First-principles data

At the PBEsol level, ZrRhBi intermetallic (F-43m) shows an orientationally averaged effective hole mass (harmonic average) of 0.371 m_0, a Hill-averaged shear modulus GH of 56.90 GPa, a modulus of elasticity (Hill average) of 149.9 GPa, a second-order elastic constant C11 of 215.5 GPa and a second-order elastic constant C12 of 97.71 GPa.
At the optB88-vdW level, rubidium indium bromide (Rb2InBr5) (P4/mmm) (remark: doubtful) shows an orientationally averaged effective hole mass (harmonic average) of 1.098 m_0.
At the r2SCAN+rVV10 level, barium gold oxide (Ba5Au2O8) (I4/mmm) shows an orientationally averaged effective hole mass (harmonic average) of 1.849 m_0.
According to PBEsol, KTlH2I4 (I422) (remark: doubtful) has an orientationally averaged effective hole mass (harmonic average) of 0.804 m_0.
At the PBEsol level, magnesium cadmium zinc selenide (MgCdZnSe3) (R3m) shows an orientationally averaged effective hole mass (harmonic average) of 0.294 m_0, a Hill-averaged shear modulus GH of 17.21 GPa, a modulus of elasticity (Hill average) of 46.59 GPa, a second-order elastic constant C11 of 76.41 GPa and a second-order elastic constant C12 of 42.07 GPa.
At the LDA level, K2GeH6 (Fm-3m) shows an orientationally averaged effective hole mass (harmonic average) of 0.666 m_0, a Hill-averaged shear modulus GH of 13.59 GPa, a modulus of elasticity (Hill average) of 34.43 GPa, a second-order elastic constant C11 of 39.61 GPa and a second-order elastic constant C12 of 17.15 GPa.
According to HSE06+D3(BJ), Se2PtS6 (C2/m) (remark: doubtful) has an orientationally averaged effective hole mass (harmonic average) of 0.758 m_0.
According to LDA, Al2SiTe (I-42d) has an orientationally averaged effective hole mass (harmonic average) of 0.242 m_0, a Hill-averaged shear modulus GH of 30.52 GPa, a modulus of elasticity (Hill average) of 78.15 GPa, a second-order elastic constant C11 of 86.50 GPa and a second-order elastic constant C12 of 45.56 GPa.
According to PBEsol, Ga2BP3 (I-4m2) has an orientationally averaged effective hole mass (harmonic average) of 0.235 m_0, a Hill-averaged shear modulus GH of 68.20 GPa, a modulus of elasticity (Hill average) of 168.3 GPa, a second-order elastic constant C11 of 201.4 GPa and a second-order elastic constant C12 of 37.34 GPa.
At the r2SCAN+D4 level, B2NP (P-4m2) shows an orientationally averaged effective hole mass (harmonic average) of 0.272 m_0.
At the LDA level, AsSb3STe5 (R3m) (remark: doubtful: the gap is so narrow that the bands may be inverted) shows an orientationally averaged effective hole mass (harmonic average) of 0.064 m_0.
At the mTASK level, InAl2P2As (I-4m2) shows an orientationally averaged effective hole mass (harmonic average) of 0.319 m_0.
According to HSE06, Ca2OTe (I-42d) (remark: doubtful) has an orientationally averaged effective hole mass (harmonic average) of 1.784 m_0.
According to AM05, rubidium zinc chloride (Rb2ZnCl4) (I4/mmm) (remark: doubtful) has an orientationally averaged effective hole mass (harmonic average) of 2.658 m_0.
At the LDA level, RbKBaSrBr6 (R3) (remark: doubtful: it relaxed to a cell whose proportions differ from the given one's by over 8%) shows an orientationally averaged effective hole mass (harmonic average) of 1.006 m_0.
According to r2SCAN+rVV10, ordered Na0.5Li1.5BeTe2 (Cm) has an orientationally averaged effective hole mass (harmonic average) of 0.477 m_0.